Q: What does r2SCAN give for a Pt-on-N substitution in TiTaN2 [I41/amd] (ordered alloy)?
A: The Bader charge on Pt is -1.37 e, the μ(Pt) is 0 μB, the relaxation volume ΔV_rel is 16.3 Å^3, the minimum Pt-Ti distance is 2.35 angstrom, the minimum Pt-Ta distance is 2.45 angstrom and the minimum Pt-N distance is 2.95 angstrom.

Task: estimate the PBEsol on HSE06 geometries result for Ta on Hf's site next to a vacancy of O in HfZrO4 [Pc] (polar orthorhombic phase, Hf and Zr in alternate (001) planes, charge -2, spin 1/2, on the O site with 1 Hf and 2 Zr at a mean 2.11 Å, about C1 symmetry).
Answer: total spin population on the Hf atoms 0.01 electrons, total spin population on the O atoms 0.23 electrons, total spin population on the Ta atoms 0.51 electrons and total spin population on the Zr atoms 0.25 electrons

Q: What does harmonic transition-state theory on rev-vdW-DF2 give for the surface step Co(CO)3(NO)(ads) → Co(CO)2(NO)(ads) + CO(ads) on Al/Co-terminated CoAl(110) with a preadsorbed CH3 coverage of 4.4 nm⁻² (A = 0.91 nm²) (remark: this method missed its lab check on clean surfaces' barriers; the layer rearranges into a higher form than its reference, and a lower one may exist; the saddle has no imaginary mode on a rigid slab; may be too fast, as any rise to the separated fragments isn't counted; further bonds break past the saddle)?
A: The log10 of the forward rate constant in s⁻¹ at 200 °C is 12.3, the log10 of the forward rate constant in s⁻¹ at 300 °C is 12.3 and the log10 of the forward rate constant in s⁻¹ at 400 °C is 12.3.

Task: estimate the r2SCAN+rVV10 result for a loss peak (mostly the antisymmetric deformation of CH3 bonded to N) in the infrared difference spectrum (after less before, reacting groups only, field normal to the surface, 20 cm-1 line width) of the step NMe2* → MeN=CH2* + H* (earlier: NMe2 is adsorbed alone) on uncovered (0001) face of ruthenium (simulation cell of 1.0 nm²) (remark: not checked against measurements; the product may have lower forms).
Answer: decrease in IR intensity per cell (single-line equivalent, matched by peak height) 4.2 km/mol

Task: estimate the optB86b-vdW on r2SCAN geometries result for Pd impurity in WC [P-6m2] (chemical potentials bounded by the elemental phases or spontaneous vacancy formation, competing compounds not considered) (remark: the same calculation in r2SCAN missed its lab check; this route is in doubt).
Answer: equilibrium E_a for C-vacancy-assisted diffusion from the ground-state site, W-rich 8.70 eV and C-rich equilibrium activation enthalpy of diffusion via V_C, with its most stable site as the zero of energy 10.18 eV

Task: estimate the HSE06 on r2SCAN geometries result for a Zn atom (bonded to 4 O at 1.95 to 2.01 Å) in amorphous oxide with a metal composition of In:Ga:Zn = 5:1:6 (quenched structure 5, no defects) (remark: such values missed their lab check; a learned potential made the glass).
Answer: ⁶⁷Zn NMR quadrupolar coupling parameter C_Q 11.6 MHz

Task: estimate the one-shot HSE06 on r2SCAN+rVV10 orbitals and geometries result for a free-standing (011) film of 8 cation layers cut from polar orthorhombic (Pca21) ZrO2 (polar axis c, with 3 H2O taken up on each face and 1 × (H⁺ taken off on the positive face and H⁺ added on the negative face) per 38 Å² cell) (remark: not checked against measurements; some molecules are loosely bound and turn easily; sensitive to the arrangement of H; the k-mesh can miss a band edge).
Answer: depth of the conduction band minimum below the vacuum level of the positive polar face 1.11 eV

Q: What does r2SCAN on HSE06 geometries give for a defect pair of a Li-on-Ga substitution and a Sn-on-Ga substitution in beta-Ga2O3 [C2/m] (charge +1, spin 1, on the Ga site with 4 O at a mean 1.84 Å and the Ga site with 6 O at a mean 2.00 Å, about Cs symmetry)?
A: The total spin population on the Ga atoms is -0.04 electrons, the total spin population on the Li atoms is -0.01 electrons, the total spin population on the O atoms is 2.05 electrons and the total spin population on the Sn atoms is 0.00 electrons.

Q: What does r2SCAN ΔSCF on r2SCAN+rVV10 geometries give for an O atom (in a molecule with no bond to the surface; bonded to C; accepting 2 H bonds from O) of intact adsorbed benzaldehyde on hydroxylated α-Al2O3(0001) surface with 15.3 bridging OH groups per nm² (adsorbed at a surface density of 0.73 × 10¹⁴ per cm²) (remark: its lab check passed, but had no case like this)?
A: The initial-state contribution to the substrate-referenced oxygen 1s binding-energy shift is 2.14 eV.

Task: estimate the transition-state theory on RPBE//r2SCAN+rVV10 result for the reaction H2O(g) + CH3* → OH* + CH4(g) (exchange with a surface group; the molecule's H atom bonds to the surface group's C atom, and the rest of the molecule stays on the surface) at a surface In atom on otherwise adsorbate-free InN(11-20) surface (neighbouring N capped by H, 1.40 nm² simulation cell) (remark: not checked against measurements).
Answer: log10 of the reaction rate per free site in s⁻¹ from the gas at 1 Torr and 400 °C -2.3, log10 of the reaction rate per free site in s⁻¹ from the gas at 1 Torr and 550 °C -1.6, log10 of the reaction rate per free site in s⁻¹ from the gas at 1 Torr and 700 °C -1.1, log k (base 10, s⁻¹) referenced to the adsorbed state, T = 400 °C 3.6, log k (base 10, s⁻¹) referenced to the adsorbed state, T = 550 °C 5.2 and log k (base 10, s⁻¹) referenced to the adsorbed state, T = 700 °C 6.3

Q: What does r2SCAN give for an O atom (bonded to 4 In; 3.91 Å from the defect) at interstitial H (charge -1; as H on metal; nearest metals In at 1.8 Å, In at 2.2 Å, In at 2.8 Å, Ga at 3.6 Å and In at 3.6 Å) in amorphous oxide with a metal composition of In:Ga:Zn = 3:1:1 (remark: not checked against measurements; a learned potential made the glass; the structure isn't a minimum in HSE06; usually not the lowest form at this charge; includes a lasting rearrangement of the glass; without the cell's charged background, about 0.2 eV higher per unit of positive charge; with the core hole its sign may differ)?
A: The initial-state O 1s binding energy relative to the average for oxygen in the defect-free film is -0.07 eV and the defect-induced initial-state shift in the O 1s binding energy of the same atom is -0.04 eV.

Task: estimate the RPBE on r2SCAN geometries result for Cr impurity in Ti [P63/mmc] (remark: the same calculation in r2SCAN missed its lab check; this route is in doubt).
Answer: activation energy for interstitial diffusion at equilibrium, referenced to the most stable site 1.44 eV

Task: estimate the PBEsol ΔSCF on HSE06 geometries result for an In atom (bonded to 4 O at 2.07 to 2.25 Å and 1 N at 2.09 Å; bonded to the added N; 1.6 Å into the amorphous InGaZnO4 from the interface) at an O vacancy with 2 N in place of 2 O beside it (charge 0; 1.3 Å into the amorphous InGaZnO4 from the interface) in a stack of amorphous SiO2 on an amorphous InGaZnO4 substrate (structural model 2) (remark: atoms' shifts narrowly missed their lab check; one small model of the interface; includes a wider rearrangement of the stack; atoms move off their sites).
Answer: In 3d core-level shift with respect to the mean binding energy in the interior of a-InGaZnO4 without the defect 0.25 eV, In 3d ΔBE (initial-state part, ref. mean BE inside a-InGaZnO4 without the defect) 0.20 eV and core-hole relaxation contribution to the In 3d chemical shift vs. the defect-free a-InGaZnO4 interior average 0.05 eV

Q: What does r2SCAN on HSE06 geometries give for a defect pair of a Mn-on-Ga substitution and a P-on-N substitution in GaN (charge +1, spin 3/2, about Cs symmetry, nucleus: Ga with 4 N at 1.92 to 1.99 Å, 2.92 Å from the atom with the most spin)?
A: The ⁶⁹Ga quadrupolar coupling constant C_Q is 17.4 MHz and the spin density integrated over the atom's Voronoi cell is 0.005 electrons.

Task: estimate the r2SCAN+rVV10 result for the etch step F2(g) → F (on a further Ge) + F (on a further Ge), with the surface's Ge-H parted, and Ge-H and H-F formed (the first reaction of F2 near the Ge-Ge back bond of (*Ge)GeF3; once the site has reacted with 2 HF) on H-terminated Ge(111) (one H per surface Ge atom) (in-plane cell area of 1.25 nm²) (remark: this method missed its lab check on barriers; another bond may react more easily; no saddle was found; the barrier from the intact adsorbed state is unknown).
Answer: activation energy E_a referenced to the path's starting point 0.00 eV

Q: What does HSE06 on r2SCAN geometries give for an O atom (bonded to 2 In and 2 Zn; 2.72 Å from the defect) at two interstitial H from a split H2 (charge 0; as one H on metal and a hydroxyl; the metals nearest to either H are Zn at 1.6 Å, Zn at 2.4 Å, Zn at 2.4 Å, Zn at 2.5 Å and In at 2.6 Å) in non-crystalline In-Zn oxide of metal composition In:Zn = 1:2 (remark: such values missed their lab check; a learned potential made the glass)?
A: The NQCC C_Q for ¹⁷O is 2.69 MHz.